Calculated properties

Calculations on trigonal Zn₃S₂Te (space group P3m1) (under biaxial strain of -1% in the (0001) plane) with PBEsol on HSE06 bands + SOC yield an electron mobility at 300 K (mean over directions) of 459.1 cm²/(V s), an electron mobility at 300 K (in the strained plane, on average) of 441.4 cm²/(V s), an electron mobility at 300 K (normal to the strained plane) of 494.7 cm²/(V s), a hole mobility at 300 K (mean over directions) of 112.5 cm²/(V s), a hole mobility at 300 K (in the strained plane, on average) of 167.9 cm²/(V s) and a hole mobility at 300 K (normal to the strained plane) of 1.835 cm²/(V s).
Calculations on orthorhombic Ge₂N₂O (space group Imm2) (under biaxial strain of +0.8% in the (001) plane) with PBEsol on HSE06 bands + SOC yield an electron mobility at 300 K (mean over directions) of 226.8 cm²/(V s), an electron mobility at 300 K (in the strained plane, on average) of 227.1 cm²/(V s) and an electron mobility at 300 K (normal to the strained plane) of 226.2 cm²/(V s).
With PBEsol on HSE06 bands + SOC, we obtain for tetragonal indium gallium aluminum antimonide (InGaAl₂Sb₄) (space group P-4m2) an electron mobility at 300 K (mean over directions) of 2544 cm²/(V s), an electron mobility at 300 K (in the basal plane) of 2460 cm²/(V s), an electron mobility at 300 K (along c) of 2712 cm²/(V s), a hole mobility at 300 K (mean over directions) of 519.9 cm²/(V s), a hole mobility at 300 K (in the basal plane) of 531.6 cm²/(V s) and a hole mobility at 300 K (along c) of 496.3 cm²/(V s).
With PBEsol on HSE06 bands + SOC, we obtain for NbRuSb half-Heusler an electron mobility at 300 K (mean over directions) of 418.4 cm²/(V s), an electron mobility at 300 K (in the strained plane, on average) of 418.4 cm²/(V s), an electron mobility at 300 K (normal to the strained plane) of 418.4 cm²/(V s), a hole mobility at 300 K (mean over directions) of 110.5 cm²/(V s), a hole mobility at 300 K (in the strained plane, on average) of 110.5 cm²/(V s) and a hole mobility at 300 K (normal to the strained plane) of 110.5 cm²/(V s).
Calculations on rhombohedral GaSiP (space group R3m) with PBEsol on HSE06 bands + SOC yield an electron mobility at 300 K (mean over directions) of 158.5 cm²/(V s), an electron mobility at 300 K (in the basal plane) of 211.8 cm²/(V s), an electron mobility at 300 K (along c) of 51.93 cm²/(V s), a hole mobility at 300 K (mean over directions) of 389.1 cm²/(V s), a hole mobility at 300 K (in the basal plane) of 455.6 cm²/(V s) and a hole mobility at 300 K (along c) of 255.9 cm²/(V s).
Calculations on rhombohedral scandium indium aluminum nitride (ScInAl₂N₄) (space group R-3m) with PBEsol on HSE06 bands + SOC yield an electron mobility at 300 K (mean over directions) of 219.9 cm²/(V s), an electron mobility at 300 K (in the basal plane) of 239.5 cm²/(V s), an electron mobility at 300 K (along c) of 180.8 cm²/(V s), an electron mobility at 300 K (in the strained plane, on average) of 239.5 cm²/(V s), an electron mobility at 300 K (normal to the strained plane) of 180.8 cm²/(V s) and a hole mobility at 300 K (in the basal plane) of 52.53 cm²/(V s).
Calculations on YAuS2 (space group R-3m) with PBEsol on HSE06 bands + SOC yield an electron mobility at 300 K (mean over directions) of 34.65 cm²/(V s), an electron mobility at 300 K (in the basal plane) of 33.04 cm²/(V s), an electron mobility at 300 K (along c) of 37.87 cm²/(V s), a hole mobility at 300 K (mean over directions) of 66.05 cm²/(V s), a hole mobility at 300 K (in the basal plane) of 50.81 cm²/(V s) and a hole mobility at 300 K (along c) of 96.54 cm²/(V s).
Calculations on orthorhombic Al₂S₂Se (space group Imm2) with PBEsol on HSE06 bands + SOC yield an electron mobility at 300 K (mean over directions) of 120.0 cm²/(V s) and a hole mobility at 300 K (mean over directions) of 18.87 cm²/(V s).
Calculations on AlB2N3 (space group Cm) (+2% biaxial strain in the (001) plane) with PBEsol on HSE06 bands + SOC yield an electron mobility at 300 K (mean over directions) of 94.99 cm²/(V s), an electron mobility at 300 K (in the strained plane, on average) of 103.5 cm²/(V s) and an electron mobility at 300 K (normal to the strained plane) of 77.94 cm²/(V s).
Calculations on Sc3InN4 (space group I4/mmm) (+1% uniaxial strain along [001]) with PBEsol on HSE06 bands + SOC yield an electron mobility at 300 K (mean over directions) of 376.9 cm²/(V s), an electron mobility at 300 K (along the stress) of 69.70 cm²/(V s), an electron mobility at 300 K (across the stress, on average) of 530.5 cm²/(V s), a hole mobility at 300 K (mean over directions) of 146.8 cm²/(V s), a hole mobility at 300 K (along the stress) of 0.941 cm²/(V s) and a hole mobility at 300 K (across the stress, on average) of 219.7 cm²/(V s).
Calculations on tetragonal PtSeO₄ (space group I-4) with PBEsol on HSE06 bands + SOC yield an electron mobility at 300 K (mean over directions) of 114.6 cm²/(V s), an electron mobility at 300 K (in the basal plane) of 135.1 cm²/(V s) and an electron mobility at 300 K (along c) of 73.70 cm²/(V s).
Calculations on tetragonal B₂CSe (space group I-42d) with PBEsol on HSE06 bands + SOC yield an electron mobility at 300 K (mean over directions) of 564.8 cm²/(V s), an electron mobility at 300 K (in the basal plane) of 815.6 cm²/(V s), an electron mobility at 300 K (along c) of 63.16 cm²/(V s), a hole mobility at 300 K (mean over directions) of 902.8 cm²/(V s), a hole mobility at 300 K (in the basal plane) of 889.3 cm²/(V s) and a hole mobility at 300 K (along c) of 929.8 cm²/(V s).
With PBEsol on HSE06 bands + SOC, we obtain for orthorhombic Sc₂SSe₂ (space group Immm) (under biaxial strain of -1.5% in the (001) plane) an electron mobility at 300 K (mean over directions) of 99.45 cm²/(V s), an electron mobility at 300 K (in the strained plane, on average) of 99.72 cm²/(V s), an electron mobility at 300 K (normal to the strained plane) of 98.92 cm²/(V s), a hole mobility at 300 K (mean over directions) of 167.8 cm²/(V s), a hole mobility at 300 K (in the strained plane, on average) of 202.6 cm²/(V s) and a hole mobility at 300 K (normal to the strained plane) of 98.35 cm²/(V s).
Calculations on GeSiO4 (space group Cmmm) (-1% biaxial strain in the (001) plane) with PBEsol on HSE06 bands + SOC yield an electron mobility at 300 K (mean over directions) of 363.4 cm²/(V s), an electron mobility at 300 K (in the strained plane, on average) of 319.9 cm²/(V s) and an electron mobility at 300 K (normal to the strained plane) of 450.6 cm²/(V s).
With PBEsol on HSE06 bands + SOC, we obtain for MgMoN2 (space group P63/mmc) an electron mobility at 300 K (mean over directions) of 156.7 cm²/(V s), an electron mobility at 300 K (in the basal plane) of 235.0 cm²/(V s), an electron mobility at 300 K (along c) of 0.005 cm²/(V s), an electron mobility at 300 K (in the strained plane, on average) of 117.5 cm²/(V s), an electron mobility at 300 K (normal to the strained plane) of 235.0 cm²/(V s) and a hole mobility at 300 K (mean over directions) of 509.0 cm²/(V s).
With PBEsol on HSE06 bands + SOC, we obtain for B2NP (space group Pmn21) (+5.4% shear strain between [100] and [010]) an electron mobility at 300 K (mean over directions) of 131.2 cm²/(V s) and a hole mobility at 300 K (mean over directions) of 545.4 cm²/(V s).